With r2SCAN+U+rVV10, we obtain for CsBaCo2Br8 in P-1 a VB1–VB2 splitting in the spin channel of the VBM of 0.00 eV.
With DFT-r2SCAN, we obtain for the 119Sn Mössbauer parameters of SnIn3Na3O8 in R-3m a Sn isomer shift relative to CaSnO3 or SnO2 of 0.30 mm/s, an electric quadrupole splitting at the tin nucleus of -0.45 mm/s, a Vzz(Sn) of 5.45 ×10²¹ V/m² and a ηQ(Sn) of 0.00.
With DFT-r2SCAN, we obtain for AlAg2F5 in Cmcm a mean Bader atomic volume of silver of 21.3 Å³, a mean Bader atomic volume of aluminum of 3.0 Å³ and a mean Bader atomic volume of fluorine of 13.6 Å³.
Calculations on Ca3Co2Ga3 in C2/m with DFT-r2SCAN yield a volume per atom of 21 Å3/atom.
With r2SCAN+rVV10, we obtain for YBi3O4Cl4 in Pmm2 a calculated energy gap of 3.2 eV.
Calculations on AuAgPd3 in C2/m with DFT-r2SCAN yield an average QTAIM charge of Pd of -0.01 e, an average QTAIM charge of Ag of 0.20 e and an average QTAIM charge of Au of -0.17 e.
With r2SCAN+rVV10 shifted to the HSE06 gap, we obtain for C16H12BrNO3 in P-1 a lowest photon energy with direct absorption coefficient α_dir ≥ 1 μm⁻¹ of 3.49 eV, a calculated absorption onset relative to the band gap of 0.05 eV, a lowest photon energy with direct absorption coefficient α_dir ≥ 10 μm⁻¹ of 4.18 eV, a direct absorption coefficient at 589 nm of 0.00 per μm and an ideal solar conversion efficiency of a 0.5 micron thick PV cell without phonon-assisted absorption of 0.8 %.
Calculations on the 119Sn Mössbauer parameters of SnCo2Sc8 in C2/m with DFT-r2SCAN yield a Sn isomer shift relative to CaSnO3 or SnO2 of 1.62 mm/s, an electric quadrupole splitting at the tin nucleus of -0.53 mm/s, a Vzz(Sn) of 6.31 ×10²¹ V/m² and a ηQ(Sn) of 0.31.
With DFT-HSE06, we obtain for BaYAgS3 in Cmcm a calculated direct band gap of 2.82 eV and a calculated Eg^SOC of 2.53 eV.
Calculations on SnIn2Mg5 in Immm with DFT-r2SCAN yield a number of electrons in occupied 5p states per Sn atom of 3.8 and a centroid of the occupied Sn 5p PDOS (EF = 0) of -2.77 eV.
Calculations on W2AcLiO8 in P-1 with DFT-r2SCAN yield an E_form of -2.8 eV/atom.
With r2SCAN+rVV10 shifted to the HSE06 gap, we obtain for Bi2KCs2Br9 in P-3m1 a n(0) of 2.06, a high-frequency dielectric constant of 4.26, a refractive index at 589 nm of 2.20, a long-wavelength birefringence of 0.002, a Δn at 589 nm of 0.003 and a constringence of 9.9.